First-principles data

vdW-DF2 gives La4RuAu (C2/c) a density of states within about 0.4 eV of the Fermi level of 1.140 states/eV per atom.
PBEsol predicts that an Al<sub>Si</sub> center in tetragonal YRh<sub>4</sub>Si<sub>2</sub> (#136) (site fraction 1/8) has a density of states within about 0.4 eV of the Fermi level of 0.659 states/eV per atom.
r2SCAN+rVV10 gives a Vac<sub>Ga</sub>[0] center in hexagonal ScPtGa (#187) (36 atoms per supercell) (remark: doubtful: the cells may differ in a second way, such as a distortion that only some of them made, so their differences needn't come from the stated change) a density of states within about 0.4 eV of the Fermi level of 0.541 states/eV per atom.
mBEEF gives Mg substituting for In in Ca5In (P4/mmm) (1 in 4) a density of states within about 0.4 eV of the Fermi level of 0.824 states/eV per atom.
GAM predicts that a Nb<sub>Ta</sub> center in hexagonal TaIrCo (#194) (doped with 8.33% niobium) has a density of states within about 0.4 eV of the Fermi level of 0.715 states/eV per atom.
HSE06 predicts that Ti2NbPd8 (C2/m) has a density of states within about 0.4 eV of the Fermi level of 0.402 states/eV per atom.
r2SCAN+SOC predicts that a Sb<sub>Sn</sub> center in hexagonal Mg<sub>2</sub>CoSn (#194) (site fraction 1/8) has a density of states within about 0.4 eV of the Fermi level of 0.542 states/eV per atom.
vdW-DF3-opt1 predicts that Pb substituting for Bi in Pd2AuBi (Fm-3m) (1 in 8) has a density of states within about 0.4 eV of the Fermi level of 0.352 states/eV per atom.